First-principles data

Compound  Case  Theory  Bader charge on Cr for defect charge state q = +4 [e]  Bader charge on Cr for defect charge state q = +3 [e]  Bader charge on Cr for defect charge state q = +1 [e]  Bader charge on Cr for defect charge state q = 0 [e]
rhombohedral barium titanate  chromium at the barium position (CrBa)  DFT (r2SCAN)  2.22  2.09  1.81  1.42